ordered In0.5Ga0.5S (space group No. 160) was studied in GW (G0W0@PBE), where its calculated min. direct gap equals 1.873 eV.